Crystal; Symmetry; System; Functional; Remark; Result
GeO7Ru2; Pnna, orthorhombic; -; r2SCAN+rVV10; -; "maximum atomic magnetic moment μ_max 0.99 μB; magnetisation μ_0M 0.00 T; magnetic energy difference ΔE = E_other − E_FM (lowest-energy other order) -125 meV per magnetic atom"
As2Mn2Te5Zn6; I-4m2, tetragonal; -; r2SCAN+rVV10; -; "crystal density 5.65 g/cm3; energy above the convex hull of competing phases 21 meV/atom; cohesive energy of the solid 2.84 eV per atom"
Hf2Se5; P2_1/m, monoclinic; -; r2SCAN meta-GGA; -; computed electronic band gap 1.07 eV
CuSc2Te2F4; Pmma; -; r2SCAN meta-GGA; -; "crystal density 4.78 g/cm3; energy above the convex hull of competing phases 43 meV/atom; cohesive energy of the solid 4.99 eV per atom; N(E_F) 0.21 per eV per atom"
NaLiRuNbO6; Pc; (100) surface; r2SCAN meta-GGA; may be polar; surface formation energy 0.80 J/m^2
GeMg3O5; P-1, triclinic; without spin polarization; r2SCAN+U; -; computed electronic band gap 3.71 eV
AsFMgSr; P4/nmm, tetragonal; -; r2SCAN+rVV10; -; computed electronic band gap 1.91 eV
CrNbRuSe6; Pc; -; r2SCAN+rVV10; the magnetic order is undecided; net magnetic moment μ 0.00 μ_B/atom
Ba8In6O17; C2/m; -; HSE06 hybrid DFT; -; computed electronic band gap 1.67 eV
Al11CrTi20; P4/mmm, tetragonal; -; r2SCAN meta-GGA; -; "crystal density 4.13 g/cm3; cohesive energy of the solid 4.58 eV per atom; N(E_F) 0.757 per eV per atom"
AlMn2Pt; Cmcm, orthorhombic; -; r2SCAN meta-GGA; -; atomic volume 14.3 Å³/atom
Co3Ru; P-6m2, hexagonal; -; r2SCAN meta-GGA; -; "crystal density 9.97 g/cm3; energy above the convex hull of competing phases 150 meV/atom; cohesive energy of the solid 4.97 eV per atom; N(E_F) 0.63 per eV per atom"
Nb4CrC4; I4/m; (100) surface, no spin; DFT (PBEsol); -; electron work function 3.74 eV
BiMn3Zr2; P6_3/mmc, hexagonal; -; r2SCAN meta-GGA; -; "crystal density 8.11 g/cm3; energy above the convex hull of competing phases 86 meV/atom; cohesive energy of the solid 4.05 eV per atom; N(E_F) 0.52 per eV per atom"
HfMoO5; P4/nmm, tetragonal; -; r2SCAN+rVV10; -; atomic volume 16.4 Å³/atom
wurtzite BeSe; P63mc; -; r2SCAN meta-GGA; -; formation energy -0.93 eV per atom
Ga5Ge2; Cmce, orthorhombic; -; r2SCAN meta-GGA; -; atomic volume 20.4 Å³/atom
LiHg2Ni4AlO8; P2/m; (010) surface; r2SCAN+U; may be polar; surface formation energy 1.22 J/m^2
Cd2SnGeP4; I-4; -; AMSET (on r2SCAN's bands); -; "electron mobility μ_n in the solar cell 2639.5 cm²/Vs; μ_h in the photovoltaic cell 234.6 cm²/Vs"
F2Mg3Mo2O8; R-3m, rhombohedral; -; r2SCAN+rVV10; -; "G-modulus 16.4 GPa; Young modulus 42.1 GPa"
CoInRh2; Fm-3m, cubic; (110) surface plane; r2SCAN meta-GGA; -; electron work function 4.55 eV
Fe3Ir2O9Sc; P6_3/mcm, hexagonal; -; r2SCAN meta-GGA; -; "energy gain of the lowest magnetic state found (collinear or noncollinear) over the trial's own order 16.7 meV per magnetic atom; energy lowering due to spin noncollinearity with the structure frozen 23.7 meV per magnetic atom; angle between the nearest non-collinear spins 120 °; energy lowering from the most stable collinear to a non-collinear spin structure 16.7 meV per magnetic atom; energy lowering from the most stable planar or collinear to a non-coplanar spin structure 0.0 meV per magnetic atom; energy of the FM state above the lowest magnetic order (collinear or noncollinear) 311 meV per magnetic atom"
Sc7Ni3P3S5; R3m; -; r2SCAN meta-GGA; -; "crystal density 4.06 g/cm3; energy above the convex hull of competing phases 124 meV/atom; cohesive energy of the solid 5.34 eV per atom; N(E_F) 0.28 per eV per atom"
CoFeP; P-62m, hexagonal; -; r2SCAN meta-GGA; -; atomic volume 10.8 Å³/atom
Co2InTi2; P4/mbm, tetragonal; (201) surface plane; r2SCAN meta-GGA; -; electron work function 4.11 eV
Cd2Zn5Fe2S10; Pma2; -; r2SCAN+rVV10; -; formation energy -0.76 eV per atom
Co6CuP4; P-6m2; -; PBEsol+DMFT at 600 K with a fixed double counting; -; relative DMFT spectral weight of the magnetic ions at the poorer gap edge (taken as 0 for no gap or a gap set by a wide band) 0.00 %
Nb6Mn6BeGeSi2As2; P3; -; r2SCAN meta-GGA; -; formation energy -0.49 eV per atom
ordered CuTe0.2S0.8; P-3m1, trigonal; -; r2SCAN+rVV10; -; formation energy -0.24 eV per atom
cubic rubidium lead trichloride; -; -; r2SCAN+rVV10; -; "crystal density 3.75 g/cm3; energy above the convex hull of competing phases 91 meV/atom; cohesive energy of the solid 3.30 eV per atom"
CuLa4Mn3O4P3Te; Pmm2, orthorhombic; -; r2SCAN meta-GGA; -; net magnetic moment μ 0.00 μ_B/atom
Ag2CaF8; P4/mcc, tetragonal; (112) surface plane; r2SCAN meta-GGA; -; ionization potential (IP) 9.17 eV